Simulation summary

With N12, we obtain for a substitutional gallium impurity at the boron site in AlB2-type vanadium diboride (P6/mmm) (1/16 substitution) a substitution energy of 4.33 eV.
With PET-MAD-S 1.6 (machine-learned potential), we obtain for a substitutional arsenic impurity at the selenium site (site 1 of 2) in a sheet of ReSeTe (1/12 substitution) a substitution energy of 0.61 eV.
Calculations on Cd substituting for In in InAl4P2As3 (I-4m2) (1 in 5) with MS0 (remark: doubtful: it includes the strain energy of another functional's geometry) yield a substitution energy of 1.03 eV.
With DFT-PBEsol, we obtain for In substituting for Ga in Mn3Ga (P21/m) (1 in 8) (remark: doubtful) a substitution energy of 1.48 eV.
Calculations on a substitutional platinum impurity at the nickel site (12-fold site) in tetragonal Ni$_4$GeSi (P4mm) (1/16 substitution) with DFT-PBEsol yield a substitution energy of 0.36 eV.
With DFT (LDA), we obtain for a substitutional sulfur impurity at the nitrogen site (next to 4 Al) in monoclinic Ga$_4$Al$_3$N$_3$P$_4$ (Cm) (1/9 substitution) (remark: doubtful: it includes the strain energy of another functional's geometry) a substitution energy of 0.09 eV.
Calculations on a substitutional tin impurity at the indium site (site 1 of 2) in tetragonal YZnIn$_6$ (P4/mmm) (1/24 substitution) with OFR2 (remark: doubtful: it includes the strain energy of another functional's geometry) yield a substitution energy of 0.02 eV.
Calculations on a substitutional tantalum impurity at the niobium site in tetragonal Nb$_2$Ga$_3$Al$_3$ (P$\bar{4}$m2) (1/8 substitution) with DFT-r2SCAN (remark: doubtful) yield a substitution energy of 0.54 eV.
With rev-vdW-DF2, we obtain for Hg substituting for In (site 1 of 4) in In4Al3P6As (R3m) (1 in 12) (remark: doubtful: it includes the strain energy of another functional's geometry) a substitution energy of 1.42 eV.
Calculations on a substitutional indium impurity at the germanium site in tetragonal Sr$_2$Pt$_3$Al$_4$Ge (P$\bar{4}$m2) (1/4 substitution) with DFT-PBEsol (remark: doubtful) yield a substitution energy of 0.38 eV.
With MACE-MPA-0 (machine-learned potential), we obtain for a substitutional palladium impurity at the cobalt site in orthorhombic CoPt$_6$In (Pmmm) (1/4 substitution) a substitution energy of 0.06 eV.
Calculations on a substitutional palladium impurity at the gold site (13-fold site) in tetragonal Ni$_3$Au$_4$ (I4/mmm) (1/20 substitution) with DFT-PBEsol yield a substitution energy of -0.17 eV.
With DFT-HSE06, we obtain for a substitutional gold impurity at the palladium site in tetragonal CoPdZn$_6$ (P4/mmm) (1/4 substitution) (remark: doubtful: it includes the strain energy of another functional's geometry) a substitution energy of 1.11 eV.
Calculations on a substitutional tungsten impurity at the tellurium site in α-tellurium(IV) oxide (1/8 substitution) with DFT-r2SCAN yield a substitution energy of -0.98 eV.
With DFT-r2SCAN, we obtain for a substitutional hafnium impurity at the tantalum site in tetragonal TaVMo$_6$ (P4/mmm) (1/4 substitution) a substitution energy of 0.45 eV.
Calculations on a substitutional lanthanum impurity at the yttrium site in tetragonal YSc$_2$In$_3$N$_6$ (P4/mmm) (1/4 substitution) with DFT-PBEsol yield a substitution energy of 2.21 eV.
With TM, we obtain for a substitutional silicon impurity at the antimony site in orthorhombic Na$_4$Ag$_2$PSb (Amm2) (1/4 substitution) (remark: doubtful: it includes the strain energy of another functional's geometry) a substitution energy of 1.96 eV.
Calculations on a substitutional sulfur impurity at the nitrogen site (next to 3 Hf and 3 Zr) in rhombohedral Hf$_2$Zr$_2$VN$_5$ (R$\bar{3}$m) (1/20 substitution) with DFT-PBEsol (remark: doubtful: two programs disagree under PBEsol) yield a substitution energy of 2.52 eV.
With DFT-PBEsol, we obtain for a substitutional phosphorus impurity at the selenium site in a sheet of TeSe$_2$ (1/24 substitution) a substitution energy of 0.88 eV.
Calculations on S substituting for Se (3-fold site) in Co4InSe8 (I-4m2) (1 in 16) with DFT-r2SCAN yield a substitution energy of -0.10 eV.
Calculations on a substitutional phosphorus impurity at the oxygen site (6-fold site) in orthorhombic La$_2$CoO$_4$ (Cmce) (1/16 substitution) with DFT-r2SCAN (remark: doubtful: two programs disagree under PBEsol) yield a substitution energy of 5.83 eV.
Calculations on a substitutional gold impurity at the palladium site (site 5 of 7) in orthorhombic Pd$_{13}$Ag$_3$ (Amm2) (1/26 substitution) with DFT-PBEsol yield a substitution energy of -0.20 eV.
Calculations on a substitutional tin impurity at the arsenic site (site 1 of 2) in orthorhombic Ga$_4$As$_3$Sb (Pmm2) (1/12 substitution) with SCAN+rVV10 (remark: doubtful: it includes the strain energy of another functional's geometry) yield a substitution energy of 1.19 eV.
Calculations on a substitutional germanium impurity at the phosphorus site in wurtzite-derived Zn$_2$PN$_3$ (1/6 substitution) with PET-OMat-S (machine-learned potential) yield a substitution energy of 2.15 eV.